When cubic Cs₂PaUO₆ [No. 225] is calculated with HSE06, the computed direct band gap is 3.83 eV.
When Na2Au2ThTe4 [C2/m] is calculated with r2SCAN+rVV10, the computed bandgap energy is 0.32 eV.
When rhombohedral Li₄PaNp₃S₈ [No. 166] is calculated with r2SCAN, the computed band gap including spin-orbit coupling is 0.00 eV.
We ran r2SCAN on cubic Mn₅PdS₈ [No. 216] and found that its plasma frequency is 2.09 eV, its root-mean-square Fermi velocity is 2.93 ×10⁵ m/s, its product of resistivity and mean free path is 36.7 ×10⁻¹⁶ Ω m² and its spin polarization of the current is 96 %.
When tetragonal Ba₂InBi₂ [No. 127] is calculated with r2SCAN+rVV10, the Ba 5p orbital occupancy per atom is 6.0, the band center ε_5p − EF of occupied Ba states is -14.29 eV, the In 5s orbital occupancy per atom is 1.7, the band center ε_5s − EF of occupied In states is -4.85 eV, the In 5p orbital occupancy per atom is 2.1 and the band center ε_5p − EF of occupied In states is -1.80 eV.
When monoclinic TiNiPt₃ [No. 12] is calculated with r2SCAN, the mean atoms-in-molecules (AIM) charge on Ti is 1.63 e, the mean atoms-in-molecules (AIM) charge on Ni is 0.26 e and the mean atoms-in-molecules (AIM) charge on Pt is -0.63 e.
When triclinic AgCu₂NiCl₆ [No. 2] is calculated with r2SCAN+U, the atomic volume is 21.0 Å3/atom.
We ran r2SCAN on cubic MgHfNi₄ [No. 216] and found that its shear modulus of elasticity is 79.2 GPa, its Young's modulus is 206 GPa, its Poisson's ratio σ is 0.30, its crystallographic density Dx is 9.34 g/cm^3, its bulk modulus is 172 GPa and its universal anisotropy is 0.28.
We ran r2SCAN on monoclinic CuScSe₂ [No. 12] and found that its Vzz(Cu) is -2.23 ×10²¹ V/m², its (Vxx − Vyy)/Vzz at the Cu site is 0.35, its absolute value of the nuclear quadrupole coupling constant of copper is 11.9 MHz and its highest pure quadrupole resonance frequency of copper is 6.05 MHz.
We ran r2SCAN shifted to the HSE06 gap on AgScSnS4 [Imma] and found that its refractive index na at 589 nm is 2.89, its real part of the refractive index for E ∥ b at 589 nm is 2.95 and its refractive index along the c axis at 589 nm is 3.01.
When NaLiTlCl3 [P21/m] is calculated with r2SCAN+rVV10, the Tl 6s orbital occupancy per atom is 1.9, the normalized first moment of the occupied Tl 6s projected density of states about the VBM is -2.88 eV, the Tl 6p orbital occupancy per atom is 0.7, the Cl 3p orbital occupancy per atom is 5.7 and the normalized first moment of the occupied Cl 3p projected density of states about the VBM is -1.72 eV.
We ran r2SCAN on orthorhombic Co₆Ni₅Rh [No. 65] and found that its shear modulus of elasticity is 73.0 GPa, its Young's modulus is 197 GPa, its Poisson's ratio σ is 0.35, its crystallographic density Dx is 9.44 g/cm^3, its bulk modulus is 210 GPa and its universal anisotropy is 11.